r2SCAN run on VCoSi [F-43m], (110) surface, 7.7 Å film finished: surface energy σ = 2.95 J m⁻²
r2SCAN run on silver metagermanate [Pmmn, orthorhombic] finished: theoretical band-gap energy = 0.00 eV [measured: Ag2GeO3 (phase not stated): band gap = 1.8 eV]
PBE run on NiRu [R-3m], (11-20) surface, 5.2 Å film finished: vacuum work function = 4.55 eV
PBEsol run on AuCuAl4 (110) surface [Cmme, orthorhombic], 4.4 Å thick film finished: vacuum work function = 4.64 eV
PBE+D3(BJ) run on NbSeTe [P3m1], neutral Nb interstitial, 36-atom cell finished: DOS near EF (about ±0.4 eV) = 0.563 states/eV per atom
PBE run on copper monoxide [P4_2/mmc, tetragonal], substitutional N on the O site (N_O), N doping level: 12.5% finished: DOS near EF (about ±0.4 eV) = 0.510 states/eV per atom
PBEsol run on CuPt-ordered Ga0.5Al0.5As finished: a = 4.023 angstrom, c lattice constant = 19.70 angstrom, crystal density = 4.450 g/cc, mean nearest-neighbour (NN) spacing = 2.461 angstrom, shortest nearest-neighbor distance = 2.459 angstrom
HSE06@PBE run on 2H-SnS2 [P-3m1], sheet, 1 layer finished: ionization potential = 7.31 eV [measured: SnS2 (P-3m1): ionisation energy = 6.44 eV (single crystal, 300 K, slight surface contamination, possible band bending, XPS)]
HSE06@PBE run on SiC [Cm], Sb substituting for Si (site 3 of 4), 1 in 16 finished: theoretical largest eigenvalue gap in the neighborhood of the Fermi level = 1.280 eV, theoretical HOMO-LUMO energy gap ΔEHL = 0.850 eV, total spin magnetic moment of the cell = 1 μ_B, highest spin magnetic moment among all atomic sites = 0.097 μ_B [measured: undoped SiC (4H, P63mc): band gap = 3.1 eV (298 K)]
PET-OMat-S (machine-learned potential) run on Ag6AsPS6 [R3, rhombohedral] (remark: doubtful: it relaxed to a cell whose proportions differ from the given one's by over 8%) finished: compression modulus = 25 GPa
PBEsol run on lutetium nickel borocarbide (100) surface [I4/mmm, tetragonal], 5.1 Å thick film finished: DOS near EF (about ±0.2 eV) = 0.514 states/eV per atom
PBE run on SrAl2Si2 [P-3m1], (10-11) surface, 9.8 Å film (remark: doubtful) finished: DOS near EF (about ±0.2 eV) = 0.091 states/eV per atom
PBE0@PBE run on ordered GeTe0.5S0.5, two-dimensional crystal finished: conduction band minimum below the vacuum level = 2.83 eV
PBE run on ordered InP0.5Sb0.5 (11-20) surface [P3m1, trigonal], 6.7 Å thick film finished: mean nearest-neighbour (NN) spacing = 2.636 angstrom, slab thickness d between the centres of the outermost atoms = 5.253 angstrom, shortest nearest-neighbor distance = 2.534 angstrom
vdW-DF-cx run on WMoS3Se [Pm, monoclinic], two-dimensional crystal, 1-layer slab finished: theoretical minimum direct energy gap = 1.797 eV
PBEsol run on Hf2TiC3 (10-10) surface [P-3m1, trigonal], 8.3 Å thick film finished: DOS near EF (about ±0.2 eV) = 0.552 states/eV per atom